DFT results

tetragonal BaPbTeSe (P4/mmm, No. 123); r²SCAN shifted to the HSE06 gap + spin-orbit coupling; calculated energy difference ΔE (absorption onset minus band gap): 0.14 eV; threshold energy for direct absorption of 10 per micrometer: 1.30 eV; α_dir(589 nm): 56 per μm; ideal solar cell efficiency for a 0.5 μm thick absorber with direct absorption only: 11.7 %
monoclinic Sr₅P₈ (C2/m, No. 12); r²SCAN+rVV10 shifted to the HSE06 gap; calculated energy difference ΔE (absorption onset minus band gap): 0.29 eV; threshold energy for direct absorption of 10 per micrometer: 2.42 eV; α_dir(589 nm): 0.65 per μm; ideal solar cell efficiency for a 0.5 μm thick absorber with direct absorption only: 17.8 %
rhombohedral La₂H₄Po (R-3m, No. 166); r²SCAN shifted to the HSE06 gap + spin-orbit coupling; calculated energy difference ΔE (absorption onset minus band gap): 0.28 eV; threshold energy for direct absorption of 10 per micrometer: 2.42 eV; α_dir(589 nm): 5.0 per μm; ideal solar cell efficiency for a 0.5 μm thick absorber with direct absorption only: 20.6 %
orthorhombic Li₂CaRhF₈ (Cmmm, No. 65); r²SCAN shifted to the HSE06 gap; calculated energy difference ΔE (absorption onset minus band gap): 0.79 eV; threshold energy for direct absorption of 10 per micrometer: 4.80 eV; α_dir(589 nm): 0.00 per μm; ideal solar cell efficiency for a 0.5 μm thick absorber with direct absorption only: 1.9 %